[r²SCAN+rVV10] C20H10Cl2N2O2 in P-1, No. 2: E(VB) − E(VB−1) = 0.77 eV
[r²SCAN] AgAl5Se8 in C2: E(VB) − E(VB−1) = 0.09 eV